Computed values

PBEsol predicts that In2Al2PAs3 (space group Cmmm) (at 2 GPa) has a density of states within about 0.2 eV of the Fermi energy of 0.457 states/eV per atom.
vdW-DF-cx gives V5Mn4Cu intermetallic (space group P4/mmm) (lattice parameters set to Ti5Mn4Cu values) a density of states within about 0.2 eV of the Fermi energy of 0.673 states/eV per atom.